rutile SnO2 (space group P42/mnm), vacancy of Sn, net spin 0 μB at charge 0 and 1 μB at charge -1, in a metastable form at charge 0 by HISS (remark: the same atoms are lower as another defect; a lower electronic state was found; one vibration describes it poorly; such barriers missed their lab check, and real ones can be far lower) -> classical capture barrier from the configuration-coordinate curves (electron capture at charge 0) 0.66 eV, classical capture barrier from the configuration-coordinate curves (hole capture at charge -1) 0.07 eV
a-In–Ga–Zn–O with cation ratio In:Ga:Zn = 2:1:2, Ga atom (bonded to 4 O; 2.72 Å from the defect) at interstitial H (charge -1; as a hydroxyl; nearest metals In at 2.6 Å, In at 2.7 Å, Ga at 2.7 Å, In at 2.8 Å and In at 3.0 Å) by DFT (r2SCAN) (remark: not checked against measurements; a learned potential made the glass; it may ionize in a larger cell; metals trap two of the electrons, and in HSE06 such forms are almost never as stable as charge +1; includes a lasting rearrangement of the glass; without the cell's charged background, about 0.2 eV higher per unit of positive charge; with the core hole its sign may differ) -> initial-state Ga 1s binding-energy shift (relative to its element's mean in the defect-free film) 0.38 eV, initial-state Ga 1s binding-energy shift (relative to the same atom without the defect) 0.43 eV
an extra Co atom in amorphous ZrSiO4, charge 0, mean over cells' lowest sites by DFT (r2SCAN) (remark: not checked against measurements; a learned potential made the glass; charge or spin leaves the guest in some cells) -> solution energy (against bulk Co) 2.04 eV, solution energy (against a free Co atom) -2.59 eV
gaseous GeCl2(PMe3), name: dichloro(trimethylphosphine)germanium by CCSD(T)//ωB97X-D3(BJ) (remark: not checked against measurements) -> vertical ionization energy 8.44 eV, adiabatic ionization energy 7.81 eV, adiabatic electron affinity 0.59 eV, anion vertical detachment energy 2.27 eV
2H-WS2 (space group P63/mmc), Ta on W's site next to a vacancy of W, 2H polytype, at the measured lattice, charge -1, atom: S with 1 W at 2.37 Å and 1 Ta at 2.40 Å, 2.4 Å from the defect by DFT (r2SCAN) -> Bader charge of S (ground state) -0.69 e, change in the Bader charge of S (from the perfect crystal) -0.01 e
a free-standing (100) film of 6 cation layers cut from polar orthorhombic (Pca21) HfO2, polar axis c, 1×2 cell, bare, doped with 1 N for O and 1 F for O per 51 Å² cell, dopants in the outermost cation layer by LDA on r2SCAN+rVV10 geometries (remark: the same calculation in r2SCAN+rVV10 missed its lab check; the doped film is only metastable with the dopants in the middle) -> segregation energy from the film's middle (negative if favorable) -0.954 eV per N
H-passivated Ge(111) surface with one H bonded to each top-layer Ge, band of the antisymmetric Mo-O stretch of O bonded to Mo (one mode per cell) at the reacting site after the step Ge-H* + MoO2Cl2 → Ge-MoO2Cl* + HCl, 1.2 nm² surface cell by DFT (PBEsol) (remark: the product may have lower forms) -> harmonic wavenumber 961 cm-1
Ge–Si bond cleavage in GeH2(SiH3)-SiH3 (a cluster model of SiGe) by F⁻ in aqueous solution, with 2 extra water molecules treated explicitly, 1 mol L⁻¹ etchant, direct pathway involving no adduct by PBE0-D3(BJ)/SMD//B3LYP-D4 (remark: this method missed its lab check) -> Gibbs energy of the reactant complex relative to the separated reactants (25 °C) 34.6 kJ/mol, Gibbs energy of the first transition state relative to the separated reactants (Ge-F forms, Ge-O forms and Ge-Si breaks, 25 °C) 159.6 kJ/mol, Gibbs energy of the intermediate relative to the separated reactants (with the bond broken and a new group on the center, 25 °C) 156.1 kJ/mol, Gibbs energy of the second transition state relative to the separated reactants (H transfer, 25 °C) 156.0 kJ/mol, Gibbs energy of the product complex relative to the separated reactants (25 °C) 60.5 kJ/mol
fluorinated (-111) surface of monoclinic ZrO2 with 18.0 F atoms per nm², reaction Zr* + 4 F* + 2 Hdmae(g) → Zr vacancy + ZrF2(dmae)2(g) + 2 HF(g) (dmae = 2-dimethylaminoethoxide) at a top Zr atom (originally bonded to 6 F; already out on the surface, 6.4 Å from its lattice site), rebuilt surface structure, A_cell = 1.33 nm² by rev-vdW-DF2//r2SCAN+rVV10 (remark: r2SCAN+rVV10 missed its lab check on which materials etch; the surface has many rebuilt forms, and lower ones may exist; the surface is metastable, as it has a lower form) -> overall reaction energy per atom removed 1.88 eV
the aqueous cleavage of the Si-C bond of Si(OH)3-CH2Si(OH)3 (a cluster model of SiC or SiCO) by F⁻, 3 further explicit waters, etchant at 1 mol/L, associative path by r2SCAN-D4/SMD//B3LYP-D4 (remark: this method missed its lab check) -> Gibbs energy barrier at 25 °C (largest rise from the reactants or any minimum reached first) 117.1 kJ/mol, log10 of the Eyring rate per bond in s⁻¹ (25 °C, 1 mol/L of etchant) -7.7
hafnon (HfO4Si), titanium–silicon complex (Ti_Hf–Si_Hf), charge -1, spin 1/2, about Cs symmetry, nucleus: Ti with 7 O at 1.97 to 2.21 Å, part of the defect and with the most spin by r2SCAN on HSE06 geometries (remark: transition-metal guests' couplings missed their lab check; much of the isotropic part may be the PAW potential's error; the orbital term is left out, and may be large; in a test radical the isotropic part was over 25% off the all-electron value) -> isotropic ⁴⁷Ti hyperfine coupling a 24.3 MHz
sapphire (Al2O3), germanium–carbon complex (Ge_Al–C_O), charge +1, spin 1, about C1 symmetry, nucleus: C with 1 Ge at 1.86 Å and 3 Al at 1.98 to 2.19 Å, part of the defect and with the most spin by hybrid DFT (HSE06) -> principal ¹³C hyperfine value (smallest in size) -39.1 MHz, principal ¹³C hyperfine value (middle in size) 62.5 MHz, principal ¹³C hyperfine value (largest in size) 71.5 MHz, core-polarization part of the isotropic ¹³C hyperfine coupling -80.5 MHz